Calculated properties

## trigonal MnCo3Al2 (P-3m1)
r2SCAN results
density of states within about 0.4 eV of the Fermi level: 0.544 states/eV per atom
spin polarisation near the Fermi level: 33.93 %
largest spin moment on one atom: 3.150 μB

## TaMo2CN2 (P-6m2), (11-20) surface, 8.7 Å film
HISS results
density of states within about 0.2 eV of the Fermi level: 0.294 states/eV per atom

## tetragonal Pt2PdNi6 (P42/mnm), Zn atom occupying a Pd lattice site, 1 of 4 replaced
PBEsol+DMFT results
largest lasting moment of a d shell in the paramagnet: 0.433 μB
largest instantaneous moment of a d shell: 1.056 μB

## Ga2SSeTe (Cm), P substituting for S, 1 in 6
r2SCAN results
lattice constant a: 12.89 Å
lattice constant b: 3.878 Å
lattice constant c: 5.831 Å
mean distance from the doped site to its 3 nearest neighbours: 2.325 Å
change in volume per atom: -0.432 %

## hexagonal YCuIn (P-62m)
HSE06 results
density of states within about 0.4 eV of the Fermi level: 0.382 states/eV per atom

## tetragonal SrCa2Au3(110) surface (P4/mmm), film thickness 10.3 Å
HISS results
density of states within about 0.2 eV of the Fermi level: 0.570 states/eV per atom

## rhombohedral WTi2VC4(11-20) surface (R3m), film thickness 7.5 Å
r²SCAN+SOC results
density of states within about 0.2 eV of the Fermi level: 0.373 states/eV per atom

## orthorhombic Ag2SbTe2Se(110) surface (Cmc21), film thickness 12.4 Å
HSE06 results
remark: doubtful: it includes the strain energy of another functional's geometry
surface energy: 0.13 J/m²

## monoclinic TiSnPt2Se8 (Cm), 2D sheet, 1L
r²SCAN+D3(BJ) results
ionization energy: 5.58 eV

## monoclinic Ti3SnC (C2/m), vanadium atom occupying a Ti lattice site (site 2 of 2), 1 of 18 replaced
r2SCAN results
density of states within about 0.4 eV of the Fermi level: 0.883 states/eV per atom

## tetragonal Zr4Ag(001) surface (I4/mmm), film thickness 10.6 Å
HSE06 results
calculated band gap: 0.00 eV

## orthorhombic RbLiCdS2 (F222)
GW (G0W0 from HSE06) results
calculated band gap: 3.72 eV

## gamma-H4NBr (P4/nmm)
vdW-DF2 results
bulk modulus: 15 GPa
experiment: H4NBr (solid, Pm-3m): bulk modulus 16.6 GPa

## MnNi5Sb (P4/mmm), neutral Sb-on-Ni antisite (12-fold site), 28-atom cell
PBEsol+DMFT results
largest lasting moment of a d shell in the paramagnet: 3.423 μB
largest instantaneous moment of a d shell: 3.596 μB

## cubic Ti3Al (Pm-3n), Cd atom occupying an Al lattice site, 1 of 8 replaced
r2SCAN results
density of states within about 0.4 eV of the Fermi level: 1.335 states/eV per atom

## In4AsSb3 (P3m1), neutral In-on-Sb antisite (site 1 of 3), 32-atom cell
HSE06 results
density of states within about 0.4 eV of the Fermi level: 0.132 states/eV per atom

## monoclinic Cd2Hg8S5Se5 (Cm), Al atom occupying a Hg lattice site (site 8 of 8), 1 of 16 replaced
HSE06 results
calculated widest gap near the Fermi level: 0.350 eV
calculated gap between filled and empty levels: 0.000 eV

## Pd2AuCu3 (P4/mmm), (110) surface, 4.3 Å film
r²SCAN+rVV10 results
density of states within about 0.2 eV of the Fermi level: 0.394 states/eV per atom

## orthorhombic Ta2Ru5As(100) surface (Pbam), film thickness 10.8 Å
r²SCAN+D3(BJ)-ATM results
density of states within about 0.2 eV of the Fermi level: 0.614 states/eV per atom

## hexagonal ZrAgAl (P-62m)
optPBE-vdW results
density of states within about 0.2 eV of the Fermi level: 0.429 states/eV per atom

## ScRu2CoGa4 (R-3m)
PBEsol results
density of states within about 0.4 eV of the Fermi level: 0.423 states/eV per atom

## hexagonal Cu3Ge (P63/mmc)
r2SCAN results
formation energy: 0.02 eV per atom

## La2Cu2O5 (Pbam), (010) surface, 20.8 Å film
HSE06 results
calculated band gap: 0.00 eV

## Mg2Pt3Pd8 (P-1), neutral Pt-on-Pd antisite (next to 2 Mg, 8 Pd and 2 Pt), 26-atom cell, from the pure elements
vdW-DF-cx results
remark: doubtful: it includes the strain energy of another functional's geometry
formation energy: -0.03 eV

## trigonal Bi5SbTe9 (P3m1), Sn atom occupying a Bi lattice site (site 4 of 5), 1 of 15 replaced
r²SCAN+D3(BJ) results
substitution energy: 0.31 eV

## tetragonal K4InBr5(001) surface (I4/m), film thickness 6.5 Å
HISS results
electron affinity: 1.07 eV

## FeCo3Pd2 (P-3m1), (10-10) surface, 9.1 Å film
PBEsol results
density of states within about 0.2 eV of the Fermi level: 1.080 states/eV per atom
spin polarisation near the Fermi level: -67.75 %
largest spin moment on one atom: 2.714 μB

## trigonal Ba2MgSn6(11-20) surface (P-3m1), film thickness 6.9 Å
r2SCAN results
surface energy: 0.53 J/m²

## cubic CsLiSeO4(110) surface (F-43m), film thickness 5.8 Å
HSE06 results
calculated smallest direct gap: 5.927 eV

## Ir3Rh, (0001) film, about 11 Å thick, with Zn for the outermost Ir
HSE06 results
remark: doubtful
density of states within about 0.2 eV of the Fermi level: 0.636 states/eV per atom

## tetragonal Sr3PbTe4(110) surface (P4/mmm), film thickness 16.4 Å
r2SCAN results
ionization energy: 4.73 eV

## monoclinic Zn5SSe2Te2 (Cm), As atom occupying a Se lattice site (site 1 of 2), 1 of 6 replaced
r2SCAN results
lattice constant a: 13.62 Å
lattice constant b: 4.053 Å
lattice constant c: 10.05 Å
mean distance from the doped site to its 4 nearest neighbours: 2.393 Å
change in volume per atom: -0.318 %